DFT results

Crystal; System; Functional; Remark; Quadrupole coupling C_Q of ⁷¹Ga [MHz]
a-InGaZnO (In:Ga:Zn = 3:2:1); "Ga atom (bonded to 5 O; 3.70 Å from the defect) at an O vacancy holding one H (charge +1; as H on metal; the missing O was bonded to 2 In, 1 Ga and 1 Zn; nearest metals Ga at 1.9 Å, Zn at 2.1 Å, In at 2.3 Å, In at 2.7 Å and In at 3.2 Å)"; LAK on r2SCAN geometries; "such values missed their lab check; a learned potential made the glass"; 26.5